Calculated properties

According to r²SCAN+rVV10, CsTlTeSe3 [Cmcm] has a mean atoms-in-molecules (AIM) basin volume for Cs of 40.3 Å³, a mean atoms-in-molecules (AIM) basin volume for Tl of 34.8 Å³, a mean atoms-in-molecules (AIM) basin volume for Te of 27.7 Å³ and a mean atoms-in-molecules (AIM) basin volume for Se of 41.3 Å³. At the r²SCAN+U+rVV10 level, Cs3CdMn2Cl9 [P-3m1] shows an electron effective mass in the ab plane of 0.36 m0 and a c-axis electron effective mass of 0.42 m0. According to r²SCAN+rVV10, Ca6S5 [C2/m] has an electron band mass of 0.61 m0. According to r²SCAN+rVV10, Rb2TaSCl5 [I4mm] has a formation enthalpy of -1.93 eV/atom. According to r2SCAN, CaAu3AlSn [C2/c] has a Drude plasma frequency of 3.92 eV, a Fermi velocity v_F (rms) of 6.50 ×10⁵ m/s, a bulk resistivity × electron mean free path of 22.5 ×10⁻¹⁶ Ω m², a lowest plasma frequency ω_p of 2.98 eV, a highest plasma frequency ω_p in any direction of 5.04 eV and a resistivity × MFP along the best axis of 14.9 ×10⁻¹⁶ Ω m². According to r2SCAN, VGe2 [Fddd] has a formation enthalpy of -0.09 eV/atom. According to r²SCAN shifted to the HSE06 gap, Rb3Ba2PaO6 [C2/m] has a lowest photon energy with direct absorption coefficient α_dir ≥ 1 μm⁻¹ of 4.80 eV, a computed offset of the absorption onset above the band gap of 0.26 eV, a lowest photon energy with direct absorption coefficient α_dir ≥ 10 μm⁻¹ of 5.52 eV, a direct absorption coefficient at 589 nm of 0.00 per μm and an ideal solar cell efficiency for a 0.5 μm thick absorber with direct absorption only of 0.0 %. According to r2SCAN, Mg2NbPd3 [P4/mmm] has a (ρλ)_max (worst transport axis) of 13.0 ×10⁻¹⁶ Ω m². According to r²SCAN+U+rVV10, SrPbMn2Cl8 [I-4m2] has a magnetic moment of 0.00 μB/atom. According to r2SCAN, SrS2 [I4/mcm] has a Pugh ratio (K/G) of 1.68, a longitudinal speed of sound of 5.20 km/s, a transverse sound velocity of 2.99 km/s, an average speed of sound of 3.32 km/s, a Θ_D of 343 K and a κ_L,min of 0.75 W/mK. At the r²SCAN+rVV10 level, C12H14CoN4O6 [P-1] shows a mean atoms-in-molecules (AIM) basin volume for Co of 9.2 Å³, a mean atoms-in-molecules (AIM) basin volume for C of 8.4 Å³, a mean atoms-in-molecules (AIM) basin volume for O of 16.2 Å³, a mean atoms-in-molecules (AIM) basin volume for N of 14.2 Å³ and a mean atoms-in-molecules (AIM) basin volume for H of 5.0 Å³. According to r2SCAN, MgP4O11 [Cmce] has an electron band mass of 0.57 m0. At the r2SCAN level, CaAgSi2 [Cmcm] shows a shortest Si–Si bond length of 2.31 Å, an Ag–Si nearest-neighbor distance of 2.57 Å and a Ca–Si nearest-neighbor distance of 3.14 Å. At the r²SCAN+rVV10 shifted to the HSE06 gap level, K2BaNpS4 [P2/m] shows a static index of refraction (electronic only) of 2.09, a high-frequency dielectric constant of 4.38, a real refractive index (589 nm) of 2.20, an optical birefringence (λ → ∞) of 0.174, a birefringence at 589 nm of 0.230 and a lowest photon energy with direct absorption coefficient α_dir ≥ 1 μm⁻¹ of 2.56 eV. At the r²SCAN with spin–orbit coupling level, CuAsOSe [P21] shows a valence-band spin-splitting energy of 18 meV, a linear spin-splitting coefficient for holes of 0.24 eV Å and a spin-splitting energy ΔE (CB) of 22 meV. At the r2SCAN level, Ca5V3O12F [P63/m] shows a DOS effective mass m_d* of the conduction band of 14 m0, an effective conduction band density of states (300 K) of 1.4e+21 cm⁻³, a spacing of the two lowest CBs of 0.00 eV, a hole effective mass of 13 m0, a DOS effective mass m*_DOS (holes) of 15 m0 and a N_V (300 K) of 1.5e+21 cm⁻³. According to r²SCAN+rVV10, LaSn2Se4 [Cmcm] has a Fermi-level density of states of 0.46 per eV per atom. According to r2SCAN, Y3Mg2Al [P-3m1] has a C11 of 114 GPa, a C12 of 28.1 GPa, a C13 of 13.9 GPa, a C33 of 124 GPa, a C44 of 29.4 GPa and a C14 of 18.9 GPa. At the r2SCAN level, La5RuIn2 [Pbam] shows a 5s orbital population per In atom (occupied states) of 1.2, an occupied In 5s band center relative to the Fermi level of -5.14 eV, a 5p orbital population per In atom (occupied states) of 2.2 and an occupied In 5p band center relative to the Fermi level of -1.00 eV. According to r2SCAN, HfPdAg [C2/m] has a 5d orbital population per Hf atom (occupied states) of 3.0, an occupied Hf 5d band center relative to the Fermi level of -2.70 eV, a 4d orbital population per Pd atom (occupied states) of 9.2, an occupied Pd 4d band center relative to the Fermi level of -3.63 eV, a 4d orbital population per Ag atom (occupied states) of 9.7 and an occupied Ag 4d band center relative to the Fermi level of -5.49 eV. At the r2SCAN level, PdCrTiO6 [P42nm] shows an electron band mass of 3.30 m0. According to r²SCAN+rVV10, Nb4MoSe9S [R3m] has a formation enthalpy of -0.97 eV/atom. According to r2SCAN, Mo2Mn21C6 [Fm-3m] has a mean atoms-in-molecules (AIM) basin volume for Mo of 15.3 Å³, a mean atoms-in-molecules (AIM) basin volume for Mn of 10.4 Å³ and a mean atoms-in-molecules (AIM) basin volume for C of 9.6 Å³. According to r2SCAN, Cu2NiSn3S8 [R-3m] has a Pugh ratio (K/G) of 1.99, a longitudinal speed of sound of 5.34 km/s, a transverse sound velocity of 2.93 km/s, an average speed of sound of 3.26 km/s, a Θ_D of 360 K and a κ_L,min of 0.86 W/mK. According to r2SCAN, dhcp Co [P63/mmc] has a C11 of 379 GPa, a C12 of 185 GPa, a C13 of 112 GPa, a C33 of 431 GPa and a C44 of 92.0 GPa. At the r²SCAN+rVV10 level, PbTcO4Br [C2/m] shows a bromine electric field gradient (V_zz) of -14.4 ×10²¹ V/m², a Br quadrupolar asymmetry parameter η_Q of 0.67, a magnitude of C_Q(Br) of 108 MHz and a highest nuclear quadrupole resonance frequency of bromine of 57.7 MHz. At the r²SCAN+rVV10 level, C12H8Cl2N2Pb [C2/c] shows a Pugh ratio (K/G) of 3.01, a longitudinal speed of sound of 2.73 km/s, a transverse sound velocity of 1.31 km/s, an average speed of sound of 1.47 km/s, a Θ_D of 190 K and a κ_L,min of 0.56 W/mK. At the r2SCAN level, CuNb3Se6 [P63/mcm] shows a (ρλ)_max (worst transport axis) of 82.8 ×10⁻¹⁶ Ω m². According to r²SCAN+rVV10, Bi6SiTe10 [R-3m] has a pressure coefficient of the band gap dE_g/dP of -142 meV/GPa, a computed hydrostatic deformation potential of the gap (dE_g/dlnV) of 4.12 eV, a computed a_V (lowest direct gap) of 4.12 eV and a hydrostatic bulk modulus of 29.0 GPa. At the r²SCAN+rVV10 level, YTe [P-6m2] shows a μ_0M_s of 0.17 T and a spin polarization ratio at the Fermi level of -17 %. At the r2SCAN level, Rb2SeOF4 [Cmcm] shows a mean atoms-in-molecules (AIM) basin volume for Rb of 24.9 Å³, a mean atoms-in-molecules (AIM) basin volume for Se of 13.7 Å³, a mean atoms-in-molecules (AIM) basin volume for O of 16.8 Å³ and a mean atoms-in-molecules (AIM) basin volume for F of 15.9 Å³. At the r2SCAN level, MgCu6Al6 [Immm] shows a formation enthalpy of -0.22 eV/atom.